Computed values

Calculations on gaseous NHF (name: fluorohydridonitrogen) with ωB97M-V//ωB97X-D3(BJ) yield a N 2p character of the orbital vacated on vertical ionization of 79 %, a F 2p character of the orbital vacated on vertical ionization of 20 % and a root-mean-square orbital radius r_rms of the electron removed by vertical ionization of 1.0 angstrom.
With PBE0-D3(BJ)//ωB97X-D3(BJ), we obtain for the gas-phase dissociative ionization e⁻ + GaEtCl2 → GaCl2⁺ + C2H5 + 2 e⁻ (remark: not checked against measurements) a minimum energy thermochemically required for the reaction at 0 K of 11.09 eV.